Computed values

| Compound | System | Theory | Valence band maximum below the vacuum level [eV] |
|---|---|---|---|
| Bi2 O1 Se2 | two-dimensional structure, lattice parameters set to Bi2OS2 values | PBEsol | 5.3 |